First-principles data

LDA gives monoclinic Mg3Zn2CdO6 (space group Pm, #6) (remark: doubtful: it includes the strain energy of another functional's geometry) a mixing energy relative to MgZnO2 and MgCdO2 in the Pm structure of 5.925 meV/atom.